Relaxed structures from a DFT study of the reaction O-SiH2(OH)* + H2O → O-SiH(OH)2* + H2 (co-reactant's ligand exchange; following O-H* + SiH2(NEt2)2 → O-SiH2(NEt2)* + HNEt2 and then O-SiH2(NEt2)* + H2O → O-SiH2(OH)* + HNEt2; the grafted Si is bonded to one O of the surface) on α-cristobalite SiO2(101) with 4.9 single silanols per nm²

They can include metastable forms, forms that only their symmetry keeps from distorting, and reference structures, such as a clean host or a free molecule. Many lattices were held, and may come from another functional. Learned potentials proposed many of the starting structures, and made any amorphous part.

A slab (18 H, 65 O and 33 Si atoms), relaxed in r2SCAN+rVV10 with the first 40 atoms held:
116
Lattice="12.8567 0 0 -2.0524 12.6918 0 0 0 25" pbc="T T F"
H 7.08 2.814 6
H 3.353 5.987 6
H -0.375 9.16 6
H 8.755 12.333 6
H 1.73 0.184 6.474
H 10.859 3.357 6.474
H 7.132 6.53 6.474
H 3.405 9.703 6.474
O 5.86 1.102 7.332
O 2.133 4.275 7.332
O 11.262 7.448 7.332
O 7.535 10.621 7.332
Si 6.589 2.542 7.355
Si 2.862 5.715 7.355
Si -0.866 8.888 7.355
Si 8.264 12.061 7.355
Si 2.254 0.294 7.843
O 9.266 0.518 7.774
Si 11.383 3.467 7.843
O 5.539 3.691 7.774
Si 7.656 6.64 7.843
O 1.812 6.864 7.774
Si 3.929 9.813 7.843
O 10.942 10.037 7.774
O 0 2.816 7.898
O 9.129 5.989 7.898
O 5.402 9.162 7.898
O 1.675 12.335 7.898
Si 5.232 0.017 8.345
O 2.383 1.84 8.29
Si 1.505 3.19 8.345
O 11.512 5.013 8.29
Si 10.634 6.363 8.345
O 7.785 8.186 8.29
Si 6.907 9.536 8.345
O 4.058 11.358 8.29
O 7.806 2.577 8.414
O 4.078 5.75 8.414
O 0.351 8.923 8.414
O 9.48 12.096 8.414
Si 9.11 1.722 8.847
O 10.409 2.679 8.864
Si 5.378 4.892 8.854
O 6.679 5.85 8.865
Si 1.649 8.065 8.852
O 2.955 9.017 8.869
Si 10.777 11.238 8.853
O -0.772 12.189 8.867
O 5.266 0.625 9.841
O 1.543 3.839 9.82
O 10.672 7.018 9.816
O 6.896 10.163 9.836
O 8.941 1.15 10.345
O 1.435 7.486 10.346
O 10.544 10.672 10.347
O 5.193 4.312 10.352
O 0.138 2.127 11.219
O 9.174 5.367 11.193
Si 9.986 6.768 11.248
Si 4.611 0.385 11.294
Si 0.883 3.565 11.261
O 5.461 8.542 11.327
Si 6.265 9.952 11.304
O 1.756 11.67 11.29
O 3.595 1.604 11.606
O -0.164 4.747 11.598
O 8.979 7.979 11.585
O 5.275 11.175 11.668
Si 9.44 1.403 11.865
Si 5.675 4.516 11.887
Si 1.91 7.667 11.882
Si 11.064 10.846 11.872
O -0.323 10.203 12.017
O 10.9 0.771 12.124
O 7.153 3.916 12.128
O 3.385 7.044 12.092
O 9.57 2.974 12.213
Si 8.697 4.324 12.345
O 5.783 6.087 12.259
O 2.042 9.222 12.3
O -1.651 12.405 12.279
O 5.762 0.416 12.432
Si 12.454 1.11 12.37
O 2.046 3.603 12.386
O 11.141 6.748 12.382
Si 4.916 7.441 12.385
O 7.449 9.964 12.403
Si 1.198 10.604 12.382
Si 3.36 2.729 12.749
Si -0.403 5.873 12.741
O 8.369 0.674 12.82
O 4.633 3.726 12.84
O 0.871 6.868 12.831
Si 8.755 9.079 12.756
O 10.036 10.064 12.848
Si 5.083 12.328 12.794
O -0.171 1.819 13.822
O 8.926 5.021 13.803
O 5.023 8.043 13.903
O 1.354 11.26 13.856
H 9.832 4.971 14.146
H 0.734 1.773 14.166
O 3.001 2.007 14.165
O -0.762 5.148 14.155
O 8.405 8.333 14.159
H 3.383 1.136 14.329
H -0.417 4.257 14.294
H 8.728 7.43 14.274
H 5.918 8.15 14.258
O 4.989 11.691 14.259
H 1.906 10.731 14.47
H 3.611 9.086 14.804
O 3.28 9.873 15.27
Si 4.475 10.954 15.608
H 5.635 10.264 16.209
H 3.863 11.947 16.507

A slab (18 H, 65 O and 33 Si atoms), relaxed in r2SCAN+rVV10 with the first 40 atoms held:
116
Lattice="12.8567 0 0 -2.0524 12.6918 0 0 0 25" pbc="T T F"
H 7.08 2.814 6
H 3.353 5.987 6
H -0.375 9.16 6
H 8.755 12.333 6
H 1.73 0.184 6.474
H 10.859 3.357 6.474
H 7.132 6.53 6.474
H 3.405 9.703 6.474
O 5.86 1.102 7.332
O 2.133 4.275 7.332
O 11.262 7.448 7.332
O 7.535 10.621 7.332
Si 6.589 2.542 7.355
Si 2.862 5.715 7.355
Si -0.866 8.888 7.355
Si 8.264 12.061 7.355
Si 2.254 0.294 7.843
O 9.266 0.518 7.774
Si 11.383 3.467 7.843
O 5.539 3.691 7.774
Si 7.656 6.64 7.843
O 1.812 6.864 7.774
Si 3.929 9.813 7.843
O 10.942 10.037 7.774
O 0 2.816 7.898
O 9.129 5.989 7.898
O 5.402 9.162 7.898
O 1.675 12.335 7.898
Si 5.232 0.017 8.345
O 2.383 1.84 8.29
Si 1.505 3.19 8.345
O 11.512 5.013 8.29
Si 10.634 6.363 8.345
O 7.785 8.186 8.29
Si 6.907 9.536 8.345
O 4.058 11.358 8.29
O 7.806 2.577 8.414
O 4.078 5.75 8.414
O 0.351 8.923 8.414
O 9.48 12.096 8.414
Si 9.109 1.722 8.85
Si 1.644 8.064 8.85
Si 10.781 11.239 8.849
O 10.41 2.678 8.864
Si 5.378 4.892 8.858
O 6.68 5.849 8.865
O 2.955 9.012 8.87
O -0.772 12.192 8.867
O 5.284 0.634 9.838
O 1.55 3.842 9.817
O 10.663 7.022 9.817
O 6.908 10.126 9.85
O 1.363 7.489 10.33
O 10.575 10.671 10.347
O 8.944 1.153 10.352
O 5.198 4.316 10.359
O 0.138 2.124 11.201
O 9.213 5.347 11.209
O 1.842 11.61 11.247
Si 4.643 0.354 11.29
Si 0.896 3.555 11.257
Si 10.016 6.751 11.263
Si 6.305 9.919 11.332
O 5.53 8.51 11.438
O 3.596 1.536 11.63
O -0.15 4.729 11.61
O 9.001 7.951 11.645
O 5.311 11.149 11.663
Si 1.935 7.618 11.838
Si 9.453 1.389 11.872
Si 5.679 4.506 11.898
O 3.401 6.959 11.873
Si -1.733 10.864 11.858
O -0.266 10.221 12.017
O 10.917 0.756 12.119
O 7.165 3.909 12.116
O 9.574 2.955 12.245
O 5.769 6.058 12.323
O 2.089 9.169 12.278
Si 1.274 10.558 12.346
O -1.608 12.421 12.265
O 5.788 0.379 12.439
Si 12.47 1.111 12.359
O 2.064 3.567 12.376
Si 8.704 4.313 12.356
O 11.186 6.748 12.378
Si 4.86 7.398 12.424
O 7.521 9.991 12.406
Si 3.371 2.689 12.749
Si -0.369 5.862 12.749
O 8.398 0.637 12.834
O 4.654 3.667 12.833
O 0.923 6.832 12.831
Si 8.829 9.107 12.758
O 10.108 10.082 12.843
Si 5.109 12.292 12.791
O -0.157 1.818 13.81
O 8.919 5.02 13.812
O 1.425 11.24 13.822
O 4.668 7.915 13.926
H 0.751 1.781 14.148
O 2.995 1.988 14.173
H 9.825 4.987 14.156
O -0.744 5.148 14.164
O 8.564 8.446 14.232
H 3.381 1.122 14.346
H -0.399 4.259 14.313
H 8.627 7.485 14.307
O 4.965 11.618 14.255
H 5.29 8.478 14.43
H 2.171 10.94 14.351
H 7.174 9.235 15.048
O 6.288 9.534 15.336
Si 5.934 11.127 15.487
H 7.18 11.922 15.492
H 5.132 11.287 16.712

A slab (18 H, 65 O and 33 Si atoms), relaxed in r2SCAN+rVV10 with the first 40 atoms held:
116
Lattice="12.8567 0 0 -2.0524 12.6918 0 0 0 25" pbc="T T F"
H 7.08 2.814 6
H 3.353 5.987 6
H -0.375 9.16 6
H 8.755 12.333 6
H 1.73 0.184 6.474
H 10.859 3.357 6.474
H 7.132 6.53 6.474
H 3.405 9.703 6.474
O 5.86 1.102 7.332
O 2.133 4.275 7.332
O 11.262 7.448 7.332
O 7.535 10.621 7.332
Si 6.589 2.542 7.355
Si 2.862 5.715 7.355
Si -0.866 8.888 7.355
Si 8.264 12.061 7.355
Si 2.254 0.294 7.843
O 9.266 0.518 7.774
Si 11.383 3.467 7.843
O 5.539 3.691 7.774
Si 7.656 6.64 7.843
O 1.812 6.864 7.774
Si 3.929 9.813 7.843
O 10.942 10.037 7.774
O 0 2.816 7.898
O 9.129 5.989 7.898
O 5.402 9.162 7.898
O 1.675 12.335 7.898
Si 5.232 0.017 8.345
O 2.383 1.84 8.29
Si 1.505 3.19 8.345
O 11.512 5.013 8.29
Si 10.634 6.363 8.345
O 7.785 8.186 8.29
Si 6.907 9.536 8.345
O 4.058 11.358 8.29
O 7.806 2.577 8.414
O 4.078 5.75 8.414
O 0.351 8.923 8.414
O 9.48 12.096 8.414
Si 9.11 1.722 8.847
O 10.409 2.679 8.864
Si 5.379 4.892 8.854
O 6.679 5.851 8.866
Si 1.65 8.065 8.852
O 2.955 9.018 8.869
Si 10.777 11.238 8.853
O -0.772 12.189 8.867
O 5.264 0.624 9.842
O 1.539 3.838 9.821
O 10.669 7.019 9.816
O 6.895 10.165 9.834
O 8.945 1.143 10.342
O 1.44 7.484 10.345
O 10.544 10.668 10.346
O 5.195 4.311 10.352
O 0.128 2.136 11.227
O 9.166 5.377 11.2
Si 9.981 6.775 11.248
Si 4.607 0.393 11.296
Si 0.878 3.572 11.263
O 5.455 8.551 11.328
Si 6.26 9.96 11.302
O 1.746 11.683 11.296
O 3.598 1.619 11.604
O -0.164 4.759 11.598
O 8.978 7.991 11.584
O 5.272 11.185 11.663
Si 9.441 1.404 11.861
Si 5.676 4.522 11.886
Si 1.913 7.673 11.881
Si 11.065 10.847 11.87
O -0.325 10.201 12.02
O 10.898 0.77 12.132
O 7.151 3.919 12.136
O 3.386 7.049 12.104
O 9.572 2.978 12.196
Si 8.697 4.325 12.347
O 5.786 6.095 12.25
O 2.046 9.23 12.288
O -1.648 12.408 12.268
O 5.757 0.423 12.436
Si 12.453 1.11 12.374
O 2.041 3.61 12.388
O 11.136 6.757 12.382
Si 4.918 7.447 12.386
O 7.446 9.975 12.4
Si 1.196 10.606 12.383
Si 3.359 2.741 12.748
Si -0.405 5.886 12.739
O 8.365 0.685 12.818
O 4.629 3.741 12.841
O 0.868 6.88 12.831
Si 8.751 9.092 12.753
O 10.034 10.072 12.849
Si 5.082 12.336 12.792
O -0.166 1.805 13.829
O 8.934 5.005 13.81
O 5.039 8.046 13.907
O 1.354 11.248 13.863
H 9.844 4.962 14.142
H 0.741 1.762 14.166
O 3.001 2.021 14.166
O -0.769 5.166 14.155
H 5.94 8.155 14.247
O 8.388 8.35 14.156
H 3.409 1.166 14.349
H -0.388 4.296 14.324
H 8.752 7.469 14.304
O 4.998 11.694 14.256
H 1.904 10.707 14.468
H 3.671 9.097 14.809
O 3.293 9.872 15.265
Si 4.412 11.027 15.614
H 5.553 10.442 16.345
H 3.687 12.043 16.398

A slab (20 H, 66 O and 33 Si atoms), relaxed in r2SCAN+rVV10 with the first 40 atoms held:
119
Lattice="12.8567 0 0 -2.0524 12.6918 0 0 0 27.5" pbc="T T F"
H 7.08 2.814 6
H 3.353 5.987 6
H -0.375 9.16 6
H 8.755 12.333 6
H 1.73 0.184 6.474
H 10.859 3.357 6.474
H 7.132 6.53 6.474
H 3.405 9.703 6.474
O 5.86 1.102 7.332
O 2.133 4.275 7.332
O 11.262 7.448 7.332
O 7.535 10.621 7.332
Si 6.589 2.542 7.355
Si 2.862 5.715 7.355
Si -0.866 8.888 7.355
Si 8.264 12.061 7.355
Si 2.254 0.294 7.843
O 9.266 0.518 7.774
Si 11.383 3.467 7.843
O 5.539 3.691 7.774
Si 7.656 6.64 7.843
O 1.812 6.864 7.774
Si 3.929 9.813 7.843
O 10.942 10.037 7.774
O 0 2.816 7.898
O 9.129 5.989 7.898
O 5.402 9.162 7.898
O 1.675 12.335 7.898
Si 5.232 0.017 8.345
O 2.383 1.84 8.29
Si 1.505 3.19 8.345
O 11.512 5.013 8.29
Si 10.634 6.363 8.345
O 7.785 8.186 8.29
Si 6.907 9.536 8.345
O 4.058 11.358 8.29
O 7.806 2.577 8.414
O 4.078 5.75 8.414
O 0.351 8.923 8.414
O 9.48 12.096 8.414
Si 9.108 1.722 8.848
Si 10.778 11.24 8.848
O 10.41 2.676 8.864
Si 5.378 4.892 8.854
O 6.68 5.849 8.865
Si 1.644 8.064 8.853
O 2.954 9.013 8.869
O -0.771 12.19 8.867
O 5.28 0.63 9.839
O 1.566 3.826 9.825
O 10.672 7.024 9.816
O 6.905 10.124 9.85
O 8.934 1.149 10.346
O 5.206 4.297 10.348
O 1.379 7.499 10.341
O 10.545 10.684 10.345
O 0.179 2.076 11.192
O 9.25 5.325 11.195
Si 4.679 0.349 11.306
Si 0.926 3.512 11.266
Si 10.041 6.735 11.266
Si 6.327 9.927 11.346
O 1.884 11.602 11.3
O 5.54 8.524 11.461
O -0.129 4.674 11.633
O 3.611 1.519 11.651
O 9.023 7.921 11.666
O 5.344 11.157 11.694
Si -1.721 10.832 11.844
Si 9.475 1.369 11.856
Si 5.724 4.501 11.871
O 3.423 6.96 11.881
Si 1.949 7.606 11.853
O -0.253 10.179 11.912
O 10.938 0.713 12.049
O 7.203 3.887 12.081
O 9.623 2.936 12.226
Si 12.48 1.067 12.336
Si 8.743 4.286 12.337
O 5.814 6.056 12.27
O 2.076 9.148 12.34
O -1.579 12.383 12.295
O 5.836 0.41 12.431
O 2.086 3.503 12.396
O 11.22 6.717 12.371
Si 4.892 7.383 12.42
O 7.561 9.983 12.397
Si 1.259 10.537 12.353
O 8.436 0.642 12.845
Si 3.435 2.687 12.757
O 4.7 3.683 12.831
Si -0.345 5.823 12.756
O 0.953 6.782 12.832
Si 8.851 9.086 12.774
O 10.146 10.045 12.848
Si 5.139 12.302 12.825
O -0.205 1.796 13.789
O 8.936 4.987 13.798
O 1.355 11.132 13.866
O 4.737 7.827 13.95
H 1.187 12.069 14.015
H 0.637 1.657 14.239
O 3.191 1.955 14.201
H 9.836 4.964 14.155
O -0.722 5.116 14.176
O 8.583 8.439 14.248
H -0.425 4.204 14.291
H 8.62 7.477 14.324
O 4.975 11.668 14.286
H 5.343 8.437 14.444
H 3.777 2.187 14.926
H 3.416 8.869 15.075
H 7.139 9.261 15.104
H 2.635 10.177 15.124
O 6.216 9.488 15.321
Si 5.841 11.079 15.548
O 3.26 9.642 15.633
H 7.136 11.805 15.569
H 5.092 11.284 16.79

A slab (20 H, 66 O and 33 Si atoms), relaxed in r2SCAN+rVV10 with the first 40 atoms held:
119
Lattice="12.8567 0 0 -2.0524 12.6918 0 0 0 27.5" pbc="T T F"
H 7.08 2.814 6
H 3.353 5.987 6
H -0.375 9.16 6
H 8.755 12.333 6
H 1.73 0.184 6.474
H 10.859 3.357 6.474
H 7.132 6.53 6.474
H 3.405 9.703 6.474
O 5.86 1.102 7.332
O 2.133 4.275 7.332
O 11.262 7.448 7.332
O 7.535 10.621 7.332
Si 6.589 2.542 7.355
Si 2.862 5.715 7.355
Si -0.866 8.888 7.355
Si 8.264 12.061 7.355
Si 2.254 0.294 7.843
O 9.266 0.518 7.774
Si 11.383 3.467 7.843
O 5.539 3.691 7.774
Si 7.656 6.64 7.843
O 1.812 6.864 7.774
Si 3.929 9.813 7.843
O 10.942 10.037 7.774
O 0 2.816 7.898
O 9.129 5.989 7.898
O 5.402 9.162 7.898
O 1.675 12.335 7.898
Si 5.232 0.017 8.345
O 2.383 1.84 8.29
Si 1.505 3.19 8.345
O 11.512 5.013 8.29
Si 10.634 6.363 8.345
O 7.785 8.186 8.29
Si 6.907 9.536 8.345
O 4.058 11.358 8.29
O 7.806 2.577 8.414
O 4.078 5.75 8.414
O 0.351 8.923 8.414
O 9.48 12.096 8.414
Si 9.11 1.722 8.846
Si 1.643 8.064 8.847
Si 10.781 11.238 8.85
O 10.408 2.681 8.863
Si 5.377 4.89 8.855
O 6.677 5.851 8.865
O 2.956 9.01 8.87
O -0.772 12.192 8.865
O 5.273 0.626 9.842
O 1.562 3.853 9.811
O 10.659 7.027 9.817
O 6.889 10.129 9.851
O 8.959 1.137 10.341
O 5.209 4.287 10.345
O 1.364 7.486 10.327
O 10.578 10.663 10.344
O 0.199 2.102 11.187
O 9.231 5.353 11.214
Si 4.673 0.354 11.316
Si 0.929 3.545 11.255
Si 10.035 6.754 11.275
O 1.897 11.6 11.315
Si 6.33 9.932 11.351
O 5.561 8.517 11.48
O -0.138 4.699 11.62
O 3.616 1.526 11.67
O 9.028 7.945 11.692
O 5.33 11.142 11.732
Si 9.508 1.383 11.845
O 3.426 6.94 11.831
Si 1.954 7.599 11.825
Si -1.692 10.84 11.845
Si 5.723 4.47 11.872
O -0.226 10.188 11.962
O 10.971 0.74 12.07
O 7.208 3.869 12.08
O 9.642 2.953 12.194
O -1.555 12.398 12.25
Si 12.522 1.086 12.337
Si 8.743 4.287 12.339
O 5.822 6.033 12.263
O 2.123 9.137 12.3
O 5.852 0.432 12.426
O 2.103 3.577 12.367
O 11.222 6.737 12.374
Si 4.889 7.346 12.38
O 7.569 10.019 12.39
Si 1.297 10.532 12.383
O 8.464 0.654 12.829
Si 3.402 2.699 12.767
O 4.699 3.662 12.832
Si -0.343 5.841 12.751
O 0.963 6.795 12.825
Si 8.856 9.124 12.786
O 10.16 10.07 12.849
Si 5.157 12.336 12.815
O -0.124 1.792 13.792
O 8.941 4.951 13.815
O 4.683 7.788 13.923
O 1.407 11.152 13.873
H 0.779 1.749 14.145
O 3.006 2.063 14.213
H 9.847 4.929 14.158
O -0.716 5.144 14.175
H -0.362 4.26 14.332
O 8.53 8.532 14.269
O 5.046 11.765 14.314
H 8.715 7.603 14.44
H 5.398 8.214 14.442
H 3.488 1.291 14.53
H 2.05 10.713 14.469
H 3.522 9.037 14.777
H 6.934 9.632 15.204
O 3.429 9.871 15.278
O 6.003 9.506 15.427
Si 4.845 10.668 15.481
H 1.771 12.568 16.117
H 4.226 0.432 16.41
H 4.815 11.37 16.765

A slab (20 H, 66 O and 33 Si atoms), relaxed in r2SCAN+rVV10 with the first 40 atoms held:
119
Lattice="12.8567 0 0 -2.0524 12.6918 0 0 0 27.5" pbc="T T F"
H 7.08 2.814 6
H 3.353 5.987 6
H -0.375 9.16 6
H 8.755 12.333 6
H 1.73 0.184 6.474
H 10.859 3.357 6.474
H 7.132 6.53 6.474
H 3.405 9.703 6.474
O 5.86 1.102 7.332
O 2.133 4.275 7.332
O 11.262 7.448 7.332
O 7.535 10.621 7.332
Si 6.589 2.542 7.355
Si 2.862 5.715 7.355
Si -0.866 8.888 7.355
Si 8.264 12.061 7.355
Si 2.254 0.294 7.843
O 9.266 0.518 7.774
Si 11.383 3.467 7.843
O 5.539 3.691 7.774
Si 7.656 6.64 7.843
O 1.812 6.864 7.774
Si 3.929 9.813 7.843
O 10.942 10.037 7.774
O 0 2.816 7.898
O 9.129 5.989 7.898
O 5.402 9.162 7.898
O 1.675 12.335 7.898
Si 5.232 0.017 8.345
O 2.383 1.84 8.29
Si 1.505 3.19 8.345
O 11.512 5.013 8.29
Si 10.634 6.363 8.345
O 7.785 8.186 8.29
Si 6.907 9.536 8.345
O 4.058 11.358 8.29
O 7.806 2.577 8.414
O 4.078 5.75 8.414
O 0.351 8.923 8.414
O 9.48 12.096 8.414
Si 9.109 1.721 8.848
Si 1.645 8.063 8.848
Si 10.782 11.242 8.842
O 10.407 2.68 8.863
Si 5.375 4.891 8.851
O 6.68 5.847 8.868
O 2.955 9.013 8.87
O -0.771 12.194 8.866
O 5.281 0.635 9.836
O 1.56 3.858 9.811
O 10.65 7 9.831
O 6.907 10.126 9.857
O 8.956 1.133 10.342
O 5.17 4.291 10.337
O 1.386 7.474 10.328
O 10.585 10.666 10.335
O 0.157 2.143 11.183
Si 4.676 0.365 11.305
Si 0.916 3.57 11.254
O 9.219 5.368 11.3
Si 10.033 6.765 11.3
Si 6.308 9.9 11.344
O 1.873 11.625 11.3
O 5.502 8.499 11.38
O 3.623 1.545 11.644
O -0.13 4.74 11.621
O 9.046 7.983 11.683
O 5.328 11.125 11.727
Si 1.959 7.613 11.833
Si -1.68 10.882 11.825
Si 9.492 1.369 11.853
Si 5.693 4.464 11.858
O 3.424 6.946 11.901
O 7.17 3.834 12.03
O -0.231 10.202 11.972
O 10.962 0.737 12.078
O 9.613 2.941 12.206
O -1.533 12.442 12.207
Si 12.509 1.108 12.328
O 5.823 6.024 12.261
O 2.13 9.162 12.263
O 5.849 0.425 12.417
O 2.084 3.575 12.372
Si 8.691 4.257 12.355
O 11.22 6.762 12.397
Si 4.913 7.359 12.374
O 7.505 9.913 12.44
Si 1.3 10.549 12.372
O 8.454 0.627 12.832
Si 3.387 2.697 12.757
O 4.673 3.676 12.838
Si -0.34 5.868 12.765
O 0.953 6.838 12.839
Si 8.88 9.152 12.787
O 10.141 10.155 12.832
Si 5.144 12.309 12.822
O -0.129 1.795 13.791
O 8.753 4.846 13.875
O 4.904 7.879 13.909
O 1.441 11.152 13.867
H 0.777 1.758 14.134
O 3.003 2.018 14.188
H 9.634 4.981 14.25
O -0.695 5.168 14.19
H -0.371 4.271 14.332
O 8.77 8.526 14.297
O 5.012 11.734 14.308
H 3.437 1.188 14.417
H 2.041 10.627 14.444
H 5.596 7.439 14.496
H 3.757 8.991 14.724
H 7.166 5.957 14.879
H 9.526 8.701 14.864
H 7.564 7.42 15.016
O 6.851 6.794 15.249
O 3.403 9.774 15.202
Si 4.584 10.844 15.598
H 5.785 10.139 16.09
H 3.996 11.749 16.603

A slab (20 H, 66 O and 33 Si atoms), relaxed in r2SCAN+rVV10 with the first 40 atoms held:
119
Lattice="12.8567 0 0 -2.0524 12.6918 0 0 0 27.5" pbc="T T F"
H 7.08 2.814 6
H 3.353 5.987 6
H -0.375 9.16 6
H 8.755 12.333 6
H 1.73 0.184 6.474
H 10.859 3.357 6.474
H 7.132 6.53 6.474
H 3.405 9.703 6.474
O 5.86 1.102 7.332
O 2.133 4.275 7.332
O 11.262 7.448 7.332
O 7.535 10.621 7.332
Si 6.589 2.542 7.355
Si 2.862 5.715 7.355
Si -0.866 8.888 7.355
Si 8.264 12.061 7.355
Si 2.254 0.294 7.843
O 9.266 0.518 7.774
Si 11.383 3.467 7.843
O 5.539 3.691 7.774
Si 7.656 6.64 7.843
O 1.812 6.864 7.774
Si 3.929 9.813 7.843
O 10.942 10.037 7.774
O 0 2.816 7.898
O 9.129 5.989 7.898
O 5.402 9.162 7.898
O 1.675 12.335 7.898
Si 5.232 0.017 8.345
O 2.383 1.84 8.29
Si 1.505 3.19 8.345
O 11.512 5.013 8.29
Si 10.634 6.363 8.345
O 7.785 8.186 8.29
Si 6.907 9.536 8.345
O 4.058 11.358 8.29
O 7.806 2.577 8.414
O 4.078 5.75 8.414
O 0.351 8.923 8.414
O 9.48 12.096 8.414
Si 9.112 1.722 8.849
Si 1.649 8.062 8.846
O 10.409 2.681 8.864
Si 5.378 4.89 8.852
O 6.677 5.852 8.865
O 2.952 9.021 8.869
Si 10.78 11.238 8.855
O -0.772 12.191 8.867
O 5.208 0.62 9.848
O 1.53 3.88 9.794
O 10.679 7.024 9.814
O 6.887 10.181 9.833
O 8.966 1.145 10.35
O 5.206 4.279 10.339
O 1.449 7.442 10.324
O 10.583 10.668 10.354
O 0.198 2.156 11.228
Si 0.891 3.619 11.243
O 9.184 5.393 11.209
Si 4.612 0.461 11.342
Si 10 6.79 11.251
O 5.453 8.576 11.322
Si 6.27 9.976 11.31
O 1.773 11.741 11.461
O -0.19 4.773 11.579
O 9 8.011 11.578
O 3.612 1.681 11.687
O 5.285 11.191 11.722
Si 1.947 7.636 11.849
Si 9.497 1.413 11.86
Si 5.713 4.517 11.86
Si -1.755 10.859 11.88
O 10.963 0.8 12.12
O 7.182 3.901 12.114
O 5.859 6.103 12.147
O 3.421 7.013 12.073
O -0.291 10.208 12.069
O 9.61 2.988 12.189
O 2.096 9.204 12.201
O 2.077 3.741 12.326
Si 8.721 4.325 12.343
Si 4.955 7.419 12.34
O -1.602 12.42 12.264
O 5.84 0.531 12.398
Si 12.52 1.135 12.377
O 11.154 6.783 12.387
O 7.463 9.982 12.399
Si 1.242 10.558 12.432
Si -0.393 5.896 12.732
O 8.449 0.674 12.837
Si 3.349 2.853 12.792
O 0.898 6.873 12.816
Si 8.775 9.107 12.751
Si 5.115 12.392 12.8
O 4.665 3.803 12.86
O 10.054 10.093 12.852
O -0.089 1.829 13.828
O 8.943 4.995 13.813
O 5.102 7.946 13.884
O 1.444 10.977 13.992
H 0.837 1.862 14.129
O 2.885 2.269 14.217
H 9.849 4.946 14.153
O -0.75 5.179 14.151
H 6.007 8.051 14.215
O 8.412 8.359 14.151
H -0.347 4.321 14.331
H 8.801 7.491 14.309
O 4.892 11.863 14.306
H 2.081 10.407 14.483
H 3.485 1.648 14.723
H 3.869 8.944 14.78
H 1.958 12.417 14.879
H 5.287 0.558 15.066
O 3.545 9.743 15.241
O 4.372 0.494 15.367
Si 4.783 10.79 15.531
H 6.051 10.039 15.636
H 4.461 11.546 16.749

A slab (20 H, 66 O and 33 Si atoms), relaxed in r2SCAN+rVV10 with the first 40 atoms held:
119
Lattice="12.8567 0 0 -2.0524 12.6918 0 0 0 27.5" pbc="T T F"
H 7.08 2.814 6
H 3.353 5.987 6
H -0.375 9.16 6
H 8.755 12.333 6
H 1.73 0.184 6.474
H 10.859 3.357 6.474
H 7.132 6.53 6.474
H 3.405 9.703 6.474
O 5.86 1.102 7.332
O 2.133 4.275 7.332
O 11.262 7.448 7.332
O 7.535 10.621 7.332
Si 6.589 2.542 7.355
Si 2.862 5.715 7.355
Si -0.866 8.888 7.355
Si 8.264 12.061 7.355
Si 2.254 0.294 7.843
O 9.266 0.518 7.774
Si 11.383 3.467 7.843
O 5.539 3.691 7.774
Si 7.656 6.64 7.843
O 1.812 6.864 7.774
Si 3.929 9.813 7.843
O 10.942 10.037 7.774
O 0 2.816 7.898
O 9.129 5.989 7.898
O 5.402 9.162 7.898
O 1.675 12.335 7.898
Si 5.232 0.017 8.345
O 2.383 1.84 8.29
Si 1.505 3.19 8.345
O 11.512 5.013 8.29
Si 10.634 6.363 8.345
O 7.785 8.186 8.29
Si 6.907 9.536 8.345
O 4.058 11.358 8.29
O 7.806 2.577 8.414
O 4.078 5.75 8.414
O 0.351 8.923 8.414
O 9.48 12.096 8.414
Si 9.109 1.721 8.846
Si 5.376 4.891 8.85
Si 1.646 8.064 8.849
Si 10.781 11.24 8.847
O 10.407 2.681 8.865
O 6.679 5.847 8.869
O 2.956 9.013 8.871
O -0.772 12.194 8.865
O 5.282 0.632 9.837
O 1.564 3.85 9.814
O 10.642 7.008 9.826
O 6.906 10.131 9.853
O 8.948 1.137 10.341
O 5.179 4.292 10.34
O 1.393 7.478 10.333
O 10.577 10.668 10.338
O 0.156 2.129 11.183
Si 4.664 0.358 11.3
Si 0.911 3.557 11.253
O 9.202 5.374 11.277
Si 10.015 6.779 11.293
Si 6.316 9.912 11.342
O 1.856 11.62 11.288
O 5.492 8.513 11.376
O 3.616 1.544 11.636
O -0.136 4.729 11.61
O 9.025 7.982 11.692
O 5.323 11.135 11.71
Si 1.94 7.618 11.847
Si -1.715 10.865 11.843
Si 9.482 1.371 11.852
Si 5.684 4.467 11.865
O 3.414 6.964 11.936
O -0.253 10.201 11.977
O 10.947 0.741 12.082
O 7.162 3.846 12.07
O 9.606 2.947 12.201
O -1.556 12.429 12.228
Si 12.498 1.1 12.332
Si 8.693 4.266 12.336
O 5.816 6.031 12.263
O 2.102 9.164 12.288
O 5.83 0.416 12.421
O 2.075 3.566 12.379
O 11.206 6.745 12.384
Si 4.914 7.371 12.362
O 7.499 9.925 12.438
Si 1.273 10.556 12.369
O 8.434 0.644 12.83
Si 3.38 2.688 12.756
O 4.659 3.68 12.839
Si -0.358 5.854 12.754
O 0.938 6.822 12.839
Si 8.855 9.128 12.841
O 10.113 10.138 12.839
Si 5.135 12.31 12.811
O -0.15 1.81 13.788
O 8.802 4.874 13.86
O 4.946 7.894 13.909
O 1.426 11.192 13.852
H 0.749 1.758 14.146
O 3.021 1.994 14.187
O -0.724 5.131 14.167
H 9.701 5.063 14.171
H -0.421 4.222 14.281
O 8.793 8.536 14.332
O 5.017 11.722 14.295
H 3.397 1.121 14.356
H 1.991 10.657 14.449
H 5.593 7.416 14.467
H 8.095 7.922 14.616
H 7.548 5.872 14.69
H 3.737 9.017 14.742
O 7.02 6.566 15.145
O 3.383 9.792 15.223
Si 4.542 10.893 15.604
H 7.079 6.372 16.086
H 5.726 10.222 16.178
H 3.906 11.826 16.552
